Calculated properties

When the reaction Ta(N(CH3)2)5(NH2)* → Ta(N(CH3)2)4(NH2)* + N(CH3)2* on N-terminated ε-TaN(10-11) is calculated with harmonic transition-state theory on r²SCAN+rVV10//rev-vdW-DF2 (remark: the same calculation in rev-vdW-DF2 missed its lab check on barriers), the log10 of the forward rate constant in s⁻¹ (200 °C) is 10.0, the log10 of the forward rate constant in s⁻¹ (300 °C) is 10.5, the log10 of the forward rate constant in s⁻¹ (400 °C) is 10.8 and the log10 of the backward rate constant in s⁻¹ (300 °C, per site at unit coverages) is -14.6.
When W substituting for Cu in copper dialuminide (CuAl₂) (space group I4/mcm) is calculated with r2SCAN (remark: not checked against measurements), the formation energy relative to that of W's most stable site (extreme Cu-rich limit, where a native defect costs no energy) is 1.12 eV, the formation energy relative to that of W's most stable site (extreme Al-rich limit, where a native defect costs no energy) is 0.00 eV and the formation energy relative to that of W's most stable site (chemical potentials midway between their two extremes) is 0.45 eV.
We ran LAK with a full core hole on r²SCAN geometries on an O atom (neighbours In at 2.11 Å (which has 5 O), In at 2.15 Å (6 O), In at 2.31 Å (6 O)) in a-In–Ga–Zn–O with cation ratio In:Ga:Zn = 5:1:3 (quenched structure 1, no defects, broadening of 1 eV, energy axis shifted so the ZnO peak matches experiment) (remark: not checked against measurements; a learned potential made the glass) and found that its peak cross-section of the O K-edge absorption (1st of 2 peaks) is 1.04 Mb and its peak cross-section of the O K-edge absorption (2nd of 2 peaks) is 0.77 Mb.
When an ordered monolayer of the thiol C8H18S (R-SH → RS* + H*, R = octyl, H* on a surface anion) on bare monoclinic HfO2(-111) (4.58 molecules per nm², 2 per cell) is calculated with BEEF-vdW on rev-vdW-DF2 geometries (remark: not checked against measurements; protons moved, so the layer isn't quite the equation's product), the reaction energy per molecule (from the uncoated surface and the gas, negative if favourable) is -1.08 eV.
We ran HSE06-D3(BJ)//r²SCAN+rVV10 on the etch step *TiF2 + HF(g) → *TiF2-F + H (on 1 O) (HF splitting its H-F bond) on (110)-oriented rutile TiO₂ whose fluorinated surface holds 5.2 terminal and 5.2 bridging F ligands per square nanometre (initial bond lengths of one Ti at the site: Ti–O 1.86, 1.90, 1.90, 2.02 Å and Ti–F 1.97, 1.97 Å, 1.15 nm² cell) (remark: not checked against measurements; sensitive to the slab's thickness; the surface is metastable, as it has a lower form) and found that its adsorption energy before reaction (negative if bound) is -0.24 eV and its reaction energy (from the separated reactants to the product) is 0.63 eV.
We ran HSE06-D3(BJ)//r²SCAN+rVV10 with a CCSD(T) cluster correction on the etch step (*C)3Si(OH) + HF(g) + H2O(g) → (*C)3SiF + H2O(g) + H2O(g) (HF replacing OH, with H2O as the proton's relay) on SiC (4H polytype, (0001) surface, one OH on every top Si) (lateral cell size: 0.98 nm²) (remark: not checked against measurements; on the hexagonally stacked one of this polytype's two terraces) and found that its co-adsorption energy of both molecules before reaction (negative if bound) is -0.87 eV, its reaction energy (from the separated reactants to the separated products) is -0.11 eV, its reaction energy (from the separated reactants to the adsorbed products, before desorption) is -1.10 eV and its desorption energy of both gaseous products is 0.99 eV.
When t-Hf₀.₅Zr₀.₅O₂ (P42/nmc) (epitaxial constraint: polar phase (011), biaxial strain +1%, orientation of lowest energy for this phase, 1 SQS, Hf₁₆Zr₁₆O₆₄) is calculated with r2SCAN (remark: not checked against measurements), the shortest edge of the pseudocubic cell is 5.070 Å, the middle edge of the pseudocubic cell is 5.070 Å and the longest edge of the pseudocubic cell is 5.319 Å.
We ran HSE06 on C on Si's site next to S on Si's site in diamond cubic Si (space group Fd-3m) (charge +1, spin 1/2, about C3v symmetry, nucleus: Si with 1 C at 1.91 Å and 3 Si at 2.37 to 2.41 Å, 1.91 Å from the atom with the most spin, mean of 3 alike) (remark: sensitive to the k-mesh; rough, as it's sensitive to the k-mesh; the isotropic part lacks core polarization) and found that its principal ²⁹Si hyperfine value (smallest in size) is 31.7 MHz, its principal ²⁹Si hyperfine value (middle in size) is 32.7 MHz and its principal ²⁹Si hyperfine value (largest in size) is 34.7 MHz.
We ran HSE06-D3(BJ)//r²SCAN+rVV10 on the etch step (*O)3SiF + COF2(g) → (*O)2SiF2 + *OCOF (COF2 breaking the Si-O back bond) on single-silanol-terminated (101) surface of α-cristobalite SiO₂ with a hydroxyl density of 4.9 nm⁻² (lateral cell size: 1.63 nm²) (remark: r2SCAN+rVV10 missed its lab check on barriers) and found that its activation barrier (from the adsorbed state) is 2.12 eV, its transition-state energy (relative to the separated reactants) is 1.70 eV and its reverse barrier is 1.58 eV.
When the aqueous-phase hydrolysis of the Al-Sb linkage by H₃O⁺ in the Al(OH)₂(H₂O)-SbH₂ cluster representing AlSb (microsolvated by 3 additional H2O, c(etchant) = 1 mol/L, bond hydrolysis) is calculated with LC-ωPBE-D3(BJ)/SMD//B3LYP-D4 (remark: this method missed its lab check; the metal has fewer neighbors than in many solids, so may react far more easily than its film; the metal may hold too few waters; ωB97M-V's barriers on metals are below measured ones), the Gibbs energy barrier at 25 °C (largest rise from the reactants or any minimum reached first) is 45.1 kJ/mol and the log10 of the Eyring rate per bond in s⁻¹ (25 °C, 1 mol/L of etchant) is 4.9.
We ran LAK on r²SCAN geometries on an O atom (bonded to 2 In and 2 Ga; 3.20 Å from the defect) at an O vacancy holding one H (charge +1; as H on metal; the missing O was bonded to 2 In and 1 Zn; nearest metals In at 2.1 Å, In at 2.1 Å, Zn at 2.7 Å, Zn at 3.6 Å and Zn at 3.6 Å) in amorphous InGaZnO4 of low density (5.53 g/cm³) (remark: such values missed their lab check; a learned potential made the glass) and found that its quadrupole coupling C_Q of ¹⁷O is 1.56 MHz.
When an O atom (bonded to 3 In and 1 Ga; 3.79 Å from the defect) at interstitial H (charge +1; as a hydroxyl; nearest metals Zn at 2.2 Å, In at 2.6 Å, In at 2.7 Å, In at 2.8 Å and In at 2.9 Å) in a-In–Ga–Zn–O with cation ratio In:Ga:Zn = 10:1:1 is calculated with HSE06 on r²SCAN geometries (remark: such values missed their lab check; a learned potential made the glass; the sign means little, as η is near 1), the quadrupole coupling C_Q of ¹⁷O is -0.65 MHz.
We ran LC-ωPBE-D3(BJ)/SMD//B3LYP-D4 on the aqueous cleavage of the Si-N bond of Si(NH2)2F-NH2 (a cluster model of silicon nitride) by H3PO4 (3 further explicit waters, etchant at 1 mol/L, associative path) (remark: this method missed its lab check) and found that its Gibbs energy of the third intermediate relative to the separated reactants (adduct, 25 °C) is -58.6 kJ/mol, its Gibbs energy of the fourth intermediate relative to the separated reactants (adduct, 25 °C) is -88.2 kJ/mol, its Gibbs energy of the fifth transition state relative to the separated reactants (3 H transfers, 25 °C) is -83.8 kJ/mol, its Gibbs energy of the fifth intermediate relative to the separated reactants (adduct, 25 °C) is -130.0 kJ/mol, its Gibbs energy of the sixth transition state relative to the separated reactants (Si-N breaks, 25 °C) is -80.3 kJ/mol and its Gibbs energy of the product complex relative to the separated reactants (25 °C) is -120.6 kJ/mol.
We ran self-consistent HSE06 on r²SCAN+rVV10 geometries on the short-circuited ZrB₂/wz-AlN/ZrB₂ heterostructure (B-terminated electrodes, all layers (0001)-oriented) (8-cation-plane slab, ZrB₂ in the AlB₂ structure epitaxially strained to the slab, atomically abrupt contacts, no domain walls) (remark: the same calculation in HSE06 missed its lab check; a hybrid is unreliable in the metal) and found that its electron barrier (interface that the polarization points away from) is 2.38 eV, its electron barrier (interface that the polarization points toward) is 3.72 eV, its hole barrier (interface that the polarization points away from) is 3.34 eV and its hole barrier (interface that the polarization points toward) is 2.00 eV.
We ran r²SCAN+rVV10 on (Ca, Ti)-codoped w-AlN with Ca on 8.33% and Ti on 8.33% of cation sites ((0001) thin film under +3% biaxial strain, one quasirandom Al₄₀Ca₄Ti₄N₄₈ supercell) (remark: not checked against measurements) and found that its static permittivity perpendicular to c (at fixed strain) is 9.64 and its static permittivity along c (at fixed strain) is 12.28.
When interfacial Si at coincident Cu(111)/Ru(0001) (ground-state site, 1 solute atom / 0.72 nm², 13:12 surface-cell match, in-plane rotation 16.1°, strain in Ru -2.7% and -2.7%) is calculated with r2SCAN (remark: an idealized interface, with no sites tried inside the Ru), the shortest Si-Cu distance from the solute is 2.38 Å, the shortest Si-Ru distance from the solute is 2.45 Å, the Bader charge of the Si solute is 0.24 e and the Voronoi volume of the Si solute is 12.0 Å³.
We ran PBE0-D3(BJ)//ωB97X-D3(BJ) on the gas-phase silylation IrCp(CO)2 + SiH4 → Ir(SiH3)(CO)2 + CpH (remark: not checked against measurements; a lower saddle may exist) and found that its transition-state enthalpy at 298 K (relative to the separated reactants, singlet path, step 1 of 2) is 107.4 kJ/mol.
When the gas-phase reaction SeH(NMe2) → SeH + NMe2 is calculated with ωB97M(2)//PBE0-D3(BJ) (remark: not checked against measurements), the bond dissociation enthalpy at 298 K is 210.8 kJ/mol.
When single Mg adatom on suspended graphene with a 555-777 divacancy (3 pentagons, 3 heptagons) is calculated with rev-vdW-DF2 on r²SCAN+rVV10 geometries (remark: not checked against measurements), the barrier to pass through the sheet from where it lands is 6.00 eV.
When the gas-phase dissociation tBuCOOH → tBu + HOCO (parent molecule: pivalic acid) is calculated with PBE0-D3(BJ)//ωB97X-D3(BJ) (remark: not checked against measurements), the bond dissociation energy at 0 K is 3.64 eV.
When the gas-phase dissociative electron attachment e⁻ + Ni(acac)2 → Ni(acac) + acac⁻ (acac: acetylacetonato) is calculated with ωB97M-V//ωB97X-D3(BJ) (remark: not checked against measurements; a ground state's spin is unsure; spin-contaminated), the thermochemical threshold energy at 0 K is 1.03 eV.
We ran rev-vdW-DF2 on the reaction SiHCl3* → SiCl3* + H* on Si-terminated PtSi(011) (axes b < a < c) (remark: not checked against measurements) and found that its reaction energy (each species adsorbed separately) is -1.34 eV.
We ran r²SCAN+rVV10 on monoclinic (P21/c) Hf0.5Zr0.5O2 with Be on 3.12% of the cation sites and compensating vacancies on 1.56% of the O sites (clamped to the polar phase's (001) plane at 0% biaxial strain, in its own lowest orientation, one quasi-random Zr16Hf15BeO63 cell) and found that its density is 7.776 g/cm³ and its effective polar phonon frequency is 350 cm-1.
When V_Si near the SiO₂/Si(111) interface (0.9 Å into the Si from interface 1, at a site bonded to 1 O + 3 Si, Fermi level at the VBM of Si, against Si) is calculated with HSE06 (remark: one site in one model; not checked against measurements), the formation energy (charge -1) is 4.41 eV.